CdK<sub>2</sub>SiTe<sub>4</sub> [I-42m, no. 121], I-42m order with 33% unlike pairs by LDA (remark: doubtful: it includes the strain energy of another functional's geometry) -> energy measured from that of the I-42m ordering with an unlike-pair fraction of 100% 68.26 meV atom⁻¹